Computed values

tetragonal Pd5Ag [P4/mmm], (101) facet, slab thickness = 10.7 Å | r2SCAN | electronic density of states near the Fermi level (within about 0.2 eV): 1.558 states/eV per atom
K3NiO2 [P42/mnm], neutral O interstitial, 24-atom cell | HSE06 | calculated HOMO-LUMO gap: 1.087 eV | net μ_spin per cell: 6 Bohr magnetons | largest atomic spin magnetic moment: 1.512 Bohr magnetons
tetragonal Ti3MoCu2 [P4/mmm], (110) facet, slab thickness = 6.7 Å | r2SCAN+SOC | workfunction: 4.4 eV
orthorhombic Ti4Nb3Pd [Pmmm], neutral vacancy on the Nb sublattice (8-fold site), 32-atom supercell, referenced to the pure elements | PBEsol | formation energy E_f: 1.7 eV
orthorhombic CrIr2 [Cmcm], (001) facet, slab thickness = 4.2 Å | HSE06 | calculated electronic band gap: 0.0 eV
L12 MnPt3 [Pm-3m], Ga substituting for Mn, 1 in 8 | PBEsol+DMFT | largest long-lived d-shell local moment in the paramagnetic state: 3.956 Bohr magnetons | maximum instantaneous local moment of a d shell: 4.062 Bohr magnetons
monoclinic Pt5Ag6 [C2/m], (100) facet, slab thickness = 9.1 Å | PBEsol | workfunction: 5.4 eV
trigonal GaAlAs2 [P-3m1], Zn replacing Ga, sublattice concentration 1/9 | optPBE-vdW (remark: doubtful) | electronic density of states near the Fermi level (within about 0.4 eV): 0.392 states/eV per atom
TaSi2C3 [I-4m2], neutral Si vacancy, 30-atom cell | PBEsol | electronic density of states near the Fermi level (within about 0.4 eV): 0.210 states/eV per atom
rhombohedral BeZnSeTe [R3m], Bi replacing Se, sublattice concentration 1/7 | LDA (remark: doubtful: the moment doesn't fit the electron count, so bands are partly filled on this k-mesh) | net μ_spin per cell: 0.814 Bohr magnetons | largest atomic spin magnetic moment: 0.137 Bohr magnetons
baddeleyite (zirconia), (001) facet, slab thickness = 7.8 Å | PBEsol | ionization potential (IP): 7.2 eV
tetragonal CsK4CuO2Se [P4/mmm], F replacing O, sublattice concentration 1/8 | r2SCAN | a: 5.325 Å | c lattice constant: 9.328 Å | average nearest-neighbor distance at the doped site: 1.882 Å | ΔV_atom/V_atom: 0.987 %
tetragonal MoNi2Al [P4/mmm], Mn replacing Mo, sublattice concentration 1/8 | PBEsol | electronic density of states near the Fermi level (within about 0.4 eV): 0.753 states/eV per atom | near-EF spin polarization: -3.20 % | net μ_spin per cell: 2.836 Bohr magnetons | largest atomic spin magnetic moment: 2.678 Bohr magnetons
monoclinic Nb4Co3Ir [Pm] | PBEsol+DMFT | largest long-lived d-shell local moment in the paramagnetic state: 0.172 Bohr magnetons | maximum instantaneous local moment of a d shell: 1.739 Bohr magnetons | quasiparticle mass renormalisation: 1.224
Ba3In3Ga2 [P63/mmc], neutral Ga vacancy, 32-atom cell | PBEsol | electronic density of states near the Fermi level (within about 0.4 eV): 0.555 states/eV per atom
Y5CuTe4 [I4/m], Ag substituting for Cu, 1 in 4 | BEEF-vdW (remark: doubtful: it includes the strain energy of another functional's geometry) | ΔE_sub: 0.1 eV